Calculated properties

r2SCAN+rVV10 gives amorphous Sb28Si27Se35Te10 (remark: a learned potential made the glass; its conductivities tend to be high) a Cahill–Pohl κ_min at room temperature of 0.31 W/m-K, a glass-limit thermal conductivity from Cahill's formula for T ≫ ΘD of 0.31 W/m-K, a longitudinal elastic wave speed of 2.59 km/s and a transverse speed of sound of 1.45 km/s.
r2SCAN+rVV10 gives a-S-Ag-Ge-Si (20 at.% Ag, 19 at.% Ge and 11 at.% Si, balance S) (remark: a learned potential made the glass; its conductivities tend to be high) a Cahill–Pohl κ_min at room temperature of 0.49 W/m-K, a glass-limit thermal conductivity from Cahill's formula for T ≫ ΘD of 0.51 W/m-K, a longitudinal elastic wave speed of 3.60 km/s and a transverse speed of sound of 1.81 km/s.
r2SCAN+rVV10 predicts that amorphous Hf52Ti48 oxide (remark: a learned potential made the glass) has a Cahill–Pohl κ_min at room temperature of 0.97 W/m-K, a glass-limit thermal conductivity from Cahill's formula for T ≫ ΘD of 1.1 W/m-K, a longitudinal elastic wave speed of 5.06 km/s and a transverse speed of sound of 2.55 km/s.
r2SCAN+rVV10 predicts that a-Si0.461B0.258C0.281:H (11 at.% H, 2.275 g/cm3) (remark: a learned potential made the glass) has a Cahill–Pohl κ_min at room temperature of 1.5 W/m-K, a glass-limit thermal conductivity from Cahill's formula for T ≫ ΘD of 2.0 W/m-K, a longitudinal elastic wave speed of 8.77 km/s and a transverse speed of sound of 5.37 km/s.
r2SCAN+rVV10 gives amorphous Si84Sr16 oxynitride with 73% N (remark: a learned potential made the glass) a Cahill–Pohl κ_min at room temperature of 1.3 W/m-K, a glass-limit thermal conductivity from Cahill's formula for T ≫ ΘD of 1.6 W/m-K, a longitudinal elastic wave speed of 7.50 km/s and a transverse speed of sound of 4.29 km/s.
r2SCAN+rVV10 predicts that a-Te-S-Ge (39 at.% S and 7 at.% Ge, balance Te) (remark: a learned potential made the glass; its conductivities tend to be high) has a Cahill–Pohl κ_min at room temperature of 0.26 W/m-K, a glass-limit thermal conductivity from Cahill's formula for T ≫ ΘD of 0.26 W/m-K, a longitudinal elastic wave speed of 2.27 km/s and a transverse speed of sound of 1.22 km/s.
r2SCAN+rVV10 gives amorphous hafnium scandium oxide (Hf0.56Sc0.44O1.78) (remark: a learned potential made the glass) a Cahill–Pohl κ_min at room temperature of 1.0 W/m-K, a glass-limit thermal conductivity from Cahill's formula for T ≫ ΘD of 1.2 W/m-K, a longitudinal elastic wave speed of 5.39 km/s and a transverse speed of sound of 2.80 km/s.
r2SCAN+rVV10 predicts that amorphous Si89Sr11 oxide (remark: a learned potential made the glass) has a Cahill–Pohl κ_min at room temperature of 0.97 W/m-K, a glass-limit thermal conductivity from Cahill's formula for T ≫ ΘD of 1.1 W/m-K, a longitudinal elastic wave speed of 5.42 km/s and a transverse speed of sound of 3.28 km/s.
r2SCAN+rVV10 predicts that amorphous indium gallium tin tungsten oxide (In0.55Ga0.21Sn0.14W0.1O1.72) (remark: a learned potential made the glass) has a Cahill–Pohl κ_min at room temperature of 0.90 W/m-K, a glass-limit thermal conductivity from Cahill's formula for T ≫ ΘD of 0.99 W/m-K, a longitudinal elastic wave speed of 4.85 km/s and a transverse speed of sound of 2.48 km/s.
r2SCAN+rVV10 gives amorphous aluminum germanium zirconium lanthanum oxide (Al0.36Ge0.3Zr0.19La0.15O1.745) (remark: a learned potential made the glass) a Cahill–Pohl κ_min at room temperature of 1.0 W/m-K, a glass-limit thermal conductivity from Cahill's formula for T ≫ ΘD of 1.2 W/m-K, a longitudinal elastic wave speed of 5.56 km/s and a transverse speed of sound of 2.93 km/s.
r2SCAN+rVV10 predicts that a-Si0.938C0.062:H (20 at.% H, 2.280 g/cm3) (remark: a learned potential made the glass; the alloy has partly unmixed) has a Cahill–Pohl κ_min at room temperature of 1.1 W/m-K, a glass-limit thermal conductivity from Cahill's formula for T ≫ ΘD of 1.4 W/m-K, a longitudinal elastic wave speed of 7.50 km/s and a transverse speed of sound of 4.26 km/s.
r2SCAN+rVV10 gives a-C:H (24 at.% H, 2.646 g/cm3) (remark: a learned potential made the glass; the glass is under strong stress) a Cahill–Pohl κ_min at room temperature of 2.0 W/m-K, a glass-limit thermal conductivity from Cahill's formula for T ≫ ΘD of 5.2 W/m-K, a longitudinal elastic wave speed of 14.1 km/s and a transverse speed of sound of 8.32 km/s.